With HSE06, we obtain for tetragonal ZnIr2Sc3 (P4/mmm, tetragonal) a lowest zone-center optical phonon frequency (negative if imaginary) of 89.08 1/cm.

Calculations on orthorhombic ordered NaBeAs0.75P0.25 (Imm2, orthorhombic) with HSE06 yield a K_0 of 49 GPa.

With HSE06, we obtain for cubic PtMoHf2 (Fm-3m, cubic) (remark: without LO-TO splitting) a maximum zone-center phonon frequency (no LO-TO splitting) of 203 1/cm.

With r2SCAN+SOC, we obtain for orthorhombic V2WTaP4 (Fmm2, orthorhombic) a V/N of 14.2 Å3/atom.

Calculations on rhombohedral NiIr (R-3m, rhombohedral) with PBEsol yield a near-Fermi-level density of states (DOS, window half-width ≈ 0.2 eV) of 1.530 states/eV per atom and an average electron speed at the Fermi level of 3.455 10⁵ m/s.

Calculations on monoclinic MoSnS4 (Cm, monoclinic) (biaxially strained by +3% in the (100) plane) with LDA yield a near-Fermi-level density of states (DOS, window half-width ≈ 0.2 eV) of 0.380 states/eV per atom, an E_strain of 14.99 meV per atom and a mean in-plane stress σ_∥ (positive = tensile) of 3.933 GPa.

With HSE06, we obtain for orthorhombic OsTi3 (Immm, orthorhombic) (remark: without LO-TO splitting) a maximum zone-center phonon frequency (no LO-TO splitting) of 292 1/cm.

Calculations on trigonal Bi4Mg5Ca (P-3m1, trigonal) with HSEsol yield a computed energy band gap of 0.50 eV.

With HSE06, we obtain for monoclinic KRb3Cs2At6 (Cm, monoclinic) a ΔE_f of -1.76 eV atom⁻¹.

With PBEsol, we obtain for tetragonal GeSi6C7 (I-4m2, tetragonal) a computed direct band gap of 1.297 eV.

Calculations on cubic Li2AuHf (F-43m, cubic) (fixed HfAuZn2 cell) with r2SCAN yield a computed energy band gap of 0.00 eV.

Calculations on orthorhombic Sn2CaSe3 (Immm, orthorhombic) with PBEsol yield a lowest zone-center optical phonon frequency (negative if imaginary) of 57.37 1/cm.

Calculations on rutile GeO2 (P4_2/mnm, tetragonal) with B3LYP (remark: without LO-TO splitting) yield a maximum zone-center phonon frequency (no LO-TO splitting) of 836 1/cm. In experiments on GeO2 (P42/mnm), the highest zone-centre phonon is 870 cm⁻¹ (rutile, single crystal, B2g, Raman).

With PBEsol, we obtain for tetragonal PdRh2Ti (P4/mmm, tetragonal) a K_0 of 243 GPa.

Calculations on MgCdZnTe3 (Cm) with HSE06 yield a computed energy band gap of 2.21 eV.

Calculations on Sn5SSe3Te (R3m) with PET-OMat-S (machine-learned potential) yield a V/N of 28.4 Å3/atom.